Q: What does r2SCAN give for cubic VCr3 (space group Fm-3m, No. 225)?
A: The G is 86 GPa and the tensile modulus is 206 GPa.

Task: estimate the derived from DFT (r²SCAN) result for monoclinic Cs4AsH (space group C2/c, No. 15).
Answer: Eg (r2SCAN starting point of G0W0) 0.58 eV

Task: estimate the r2SCAN result for hexagonal TiS (space group P63/mmc, No. 194).
Answer: mass per unit volume 4.48 g/cm^3, energy above the convex hull of competing phases 65 meV atom⁻¹, atomisation energy per atom 5.40 eV per atom and DOS at the Fermi level 0.71 per eV per atom
Experiment gives it a density of 4.46 g/cm³.

Q: What does r²SCAN+rVV10 give for the (110) surface of AgInTeSe (space group Cc)?
A: The specific surface energy is 0.4 J m⁻².

Task: estimate the HSE06 result for cubic CoAl2O4 (space group Fd-3m, No. 227).
Answer: magnetic moment per atom 0.0 μB per atom

Q: What does r2SCAN give for monoclinic Y2HgO4 (space group C2/m, No. 12)?
A: The G is 53 GPa and the tensile modulus is 138 GPa.

Q: What does r2SCAN give for the rhombohedral Dy3Ir7B2(01-18) surface (space group R-3m, No. 166)?
A: The work function is 4.3 eV.

Q: What does r2SCAN give for the tetragonal ordered CoGa0.5Al0.5(103) surface (space group P4/mmm, No. 123)?
A: The work function is 4.5 eV.